* calcium tungstate (I41/amd, #141): r2SCAN0 static dielectric constant 8 [expt.: CaWO4 (I41/a): static permittivity = 10 (ceramic, microwave frequency)]
* Ta4Rh2C (Fd-3m): r2SCAN bulk modulus 269 GPa
* ScAs (P63/mmc): HSEsol density 4.06 g/cm³, energy above competing phases 258 meV/atom
* CsAu3S2 (P-3m1): r2SCAN density 7.26 g/cm³, energy above competing phases -35 meV/atom, cohesive energy 3.38 eV/atom
* O8 Sn1 Zr3 (I-42m, #121): r2SCAN, of the electrons alone, at long wavelengths birefringence 0.107, refractive index 2.222
* palladium silicide (P-62m, #189): r2SCAN shear modulus 53 GPa, Young's modulus 146 GPa
* Co3 Mn4 Ni1 (Im-3m, #229): r2SCAN density 8.06 g/cm³, energy above competing phases 45 meV/atom, cohesive energy 4.15 eV/atom, states at Fermi level 0.68 per eV per atom
* Sr2SiO4 (Pnma): r2SCAN, Reuss's bound at 300 K Reuss bulk modulus at 300 K by r2SCAN 77.1 GPa
* iron tetrafluoride (C2/c, #15), temperature: 300: Boltzmann equation in r2SCAN+U (remark: without scattering by spins) mean lattice thermal conductivity in r2SCAN+U at 300 K 1.47 W/(m K), lattice thermal conductivity in its worst direction at 300 K by the Boltzmann equation in r2SCAN+U 0.65 W/(m K), ratio of the best direction's lattice thermal conductivity to the worst's at 300 K by the Boltzmann equation in r2SCAN+U 3.04
* Ga1 Lu1 O7 Sb1 Y1 (P4122, #91): r2SCAN formation energy -2.8 eV/atom
* Y4PtAu3Sn4 (P-43m): PBEsol shear modulus 41 GPa, Young's modulus 108 GPa
* Br1 O4 Th1 V1 (C2/m, #12): r2SCAN electronic permittivity by r2SCAN 4.32
* Al8Si15As9 (P-4m2): r2SCAN volume 22 Å³/atom
* Ba2Re2O9 (P4/nmm): PBEsol formation energy -2.2 eV/atom
* gallium vanadate (I41md, #109): r2SCAN+U magnetic moment 0.0 μB/atom
* Ge1 Te5 Zn4 (P3m1, #156): r2SCAN+rVV10 shear modulus 25 GPa, Young's modulus 64 GPa
* Ge3 Si4 Sr1 (R-3m, #166), gap: HSE06: Meep, on r2SCAN mask's difference in best focus between two pitches 13.6 nm, contrast of the mask's dense lines 91.6 %
* ScTaN2 (P63/mmc): r2SCAN volume 11 Å³/atom
* N6 Nb1 Ta3 Zr1 (P6322, #182): r2SCAN, with independent particles film's extinction coefficient k at 248 nm 1.56, film's refractive index n at 248 nm 2.54
* BeGa2GeP4 (I-42m): r2SCAN+rVV10 shear modulus 63 GPa, Young's modulus 154 GPa
* S1 Te5 (C2, #5), temperature: 300: derived from AMSET without the carriers' screening of phonons (r2SCAN's bands fitted to HSE06's, with spin-orbit coupling), and from the phonons' Boltzmann equation (r2SCAN+rVV10) peak figure of merit with electrons at 900 K for the lattice scaled from 300 K 1.70
* LiCaMgAlS4 (Pc), (010) surface: r2SCAN ionization potential 6.1 eV
* boron sulfide (Cmc21, #36): HSE06+D3 calculated band gap 1.3 eV [expt.: B2S3 (phase not stated): band gap = 3.7 eV]
* CsWOF6 (Cm), (10-2) surface: r2SCAN+rVV10 surface energy 0.2 J/m2
* Ga1 K1 Te2 (C2/c, #15): vdW-DF-cx volume 35 Å³/atom
* Li1 O4 Ru2 (Fd-3m, #227): r2SCAN density 6.12 g/cm³, energy above competing phases 39 meV/atom, cohesive energy 4.98 eV/atom
* HgCd2ZnSb4 (P21): HSE06 magnetic moment 0.0 μB/atom
* Ag2 Cr1 F6 (P321, #150): r2SCAN shear modulus 12 GPa, Young's modulus 34 GPa
* O4 Se1 Te1 (Ima2, #46): HSEsol calculated least direct gap 4.37 eV, calculated band gap with spin-orbit coupling 4.08 eV, density 4.89 g/cm³, energy above competing phases -17 meV/atom [expt.: O4 Se1 Te1 (Cc): density = 4.927 g/cm³ (X-ray diffraction)]
* V6FeSi (Pm-3): r2SCAN formation energy -0.3 eV/atom
* Cl4 Mg1 Na1 Rb1 (P21/c, #14): r2SCAN electronic permittivity by r2SCAN 2.54
* B1 O4 V1 (P3121, #152): HSE06 calculated band gap 4.6 eV